DFT results

hexagonal V2AlC (0001) deposited on 1T-PtTe2 (0001)
functional: r2SCAN+rVV10
work of separation per unit area: 2.32 J m⁻²
shortest distance across the interface: 2.56 Å
contact potential difference V_CPD: 0.32 eV

tetragonal Nb3Si2 (111) deposited on monoclinic AlNbO4 (20-1)
functional: r2SCAN+rVV10
remark: this method failed a lab check: work of separation
work of separation per unit area: 1.78 J m⁻²

Hf5Si3 on a Si (001) substrate, with segregated Ir
functional: r2SCAN meta-GGA
specific interface energy γi: 0.59 J m⁻²

WSi2 on a β-Ga2O3 (001) substrate
functional: r2SCAN meta-GGA
specific interface energy γi: 1.89 J m⁻²

HfNi2Si2 on GaAs(001)
functional: r2SCAN meta-GGA
specific interface energy γi: 1.08 J m⁻²

film of crystalline Ni on amorphous Al2O3, with 2 O/nm² at the interface
functional: r2SCAN meta-GGA
remark: a learned potential made the glass; this method failed its lab check
WF_eff: 5.204 eV

H as an interstitial at the interface of NiSi2(111) on Si(111), type A, 0.49×10¹⁴ per cm²
functional: r2SCAN meta-GGA
remark: another sort of site lies lower; an idealized interface; this method failed its lab check
interface segregation energy E_seg with respect to bulk Si: -1.34 eV
bulk-to-interface segregation energy ΔE_seg (NiSi2 bulk reference): -1.47 eV
ΔΦBn (doped − undoped): -0.02 eV

Ti (0001) on top of LiTaO3 (10−10)
functional: r2SCAN+rVV10 with HSE06 band edges
electron barrier height: 0.72 eV

LaSn3 on GaSb(001)
functional: r2SCAN with HSE06 band edges
remark: this method failed its lab check
electron barrier height: 0.23 eV
hole barrier height: 0.31 eV

IrTe2/ML WSe2
functional: r2SCAN+rVV10 with HSE06 band edges
remark: this method failed a lab check: a barrier's change between two contacts, against spectra
electron barrier height: 1.212 eV
hole barrier height: 0.537 eV

interface of ZnTe with Hg0.0625Cd0.9375Se0.875Te0.125 grown on ZnTe(001)
functional: HSE06 + SOC
CBM of Hg0.0625Cd0.9375Se0.875Te0.125 relative to ZnTe: -1.414 eV
VBM of ZnTe relative to Hg0.0625Cd0.9375Se0.875Te0.125: 0.530 eV
calculated bandgap of ZnTe: 1.989 eV
calculated bandgap of Hg0.0625Cd0.9375Se0.875Te0.125: 1.104 eV

P4/mmm Ba2Nb5O9(001) on P-3m1 CaZn2P2(0001)
functional: r2SCAN+rVV10
remark: this method failed a lab check: work of separation
work of separation per unit area: 0.82 J m⁻²